Calculated properties

| Formula | System | Functional | Remark | Result |
|---|---|---|---|---|
| ZnSe (F-43m) with Na on 6.25% of the Zn sites (1.4×10²¹ cm⁻³) | periodic array of neutral dopants, at the undoped r2SCAN lattice, no spin-orbit coupling | TASK on r²SCAN geometries | not checked against measurements | number of mobile holes per impurity atom 1 |
| 1T-HfS2 | silver interstitial | HSE06 hybrid DFT | a lower state may be missing; this method missed its lab check | most positive thermodynamically stable charge state 1 e; lowest charge state that is stable 0.00 e |
| CH2CH(ads) → CH2C(ads) + H(ads) on HfN(100) with mixed Hf/N termination | - | rev-vdW-DF2 | not checked against measurements | reaction energy with each species adsorbed separately 0.68 eV |
| Ru(EtCp)2 adsorbed on bare GaN(10-10) | coverage 0.55 per nm², intact | r²SCAN+rVV10 | partly dissociated, with a bond stretched by over 18% | deformation energy of the surface 1.37 eV; adsorbate deformation energy 3.88 eV; interaction energy of adsorbate and substrate frozen in their adsorbed geometries -7.25 eV; E_c^nl contribution to E_ads -0.86 eV |